Simulation summary

1. boundary diffusion of Cu in hcp Ru along the (10-13)[1-210] symmetric tilt boundary: DFT (PBEsol) (remark: the same calculation in r2SCAN missed its lab check) Cu_Ru–V_Ru pair migration barrier along [1-210] 1.19 eV, Cu_Ru–V_Ru pair migration barrier along [30-3-2] 3.09 eV